Simulation summary

Q: What does rev-vdW-DF2 give for the reaction Ni(CH2CHCH2)2(g) + H2(g) → Ni(s) + 2 CH3CHCH2(g) (remark: this method missed its lab check, putting depositions too far uphill)?
A: The reaction energy (electronic) is -1.65 eV, the thermodynamic driving force as ΔG of reaction at 200 °C, each gas at 1 bar is -1.72 eV, the thermodynamic driving force as ΔG of reaction at 300 °C, each gas at 1 bar is -1.77 eV and the thermodynamic driving force as ΔG of reaction at 400 °C, each gas at 1 bar is -1.82 eV.